Gd₄K₂Na₂Nb₂O₁₃ (#15) was studied in DFT-r2SCAN, where its calculated bandgap energy equals 4.28 eV.
NaSbI4 (C2/m) was studied in diffusion Monte Carlo on cohesion (with LDA's fixed nodes), where its E_coh (DMC) equals 2.22 eV/atom.
Co₂Ga₃La₃ (#12) was studied in DFT-r2SCAN, where its average volume per atom equals 21.9 A^3/atom.
When Co(NO3)2(H2O)2 (phase not stated) is measured, the formation enthalpy is -244.2 kcal/mol (298 K). Within r2SCAN+U+rVV10, Co(NO₃)₂·2H₂O (#14) is found to have a ΔHf of -0.81 eV/atom.